First-principles data

Task: estimate the PBEsol + Landauer transport result for the Si-decorated Σ19 (331)[1-10] symmetric tilt GB in face-centred cubic Cu (substitutional at Cu site, 0.9 solute atoms/nm²) (remark: the same calculation in r2SCAN missed its lab check on pure metals' clean boundaries; may not be converged).
Answer: solute-induced increase in specific grain boundary resistance 0.002 fΩ m², resistance–area product (RA) 0.254 fΩ m², mean reflection coefficient for electrons 22.7 % and Landauer–Büttiker conductance per unit area 0.8945 ×10¹⁵ S/m²

Task: estimate the PBEsol + Landauer transport result for Mo_Ni substitution at the Σ3 (111)[1-10] STGB in CsCl-type NiAl (GB solute coverage = 3.52 atoms nm⁻²) (remark: the same calculation in r2SCAN missed its lab check on pure metals' clean boundaries; may not be converged).
Answer: solute-induced increase in specific grain boundary resistance 0.383 fΩ m², resistance–area product (RA) 1.06 fΩ m², mean reflection coefficient for electrons 53.5 % and Landauer–Büttiker conductance per unit area 0.5040 ×10¹⁵ S/m²